chalcopyrite BeSiAs2 was studied in HSE06 with spin-orbit coupling, on the junction's k-mesh, where its calculated E_g of the junction material (with SOC) equals 1.56 eV.

KBeSb [P6_3/mmc] was studied in HSE06 with spin-orbit coupling, on the junction's k-mesh, where its calculated E_g of the junction material (with SOC) equals 1.20 eV.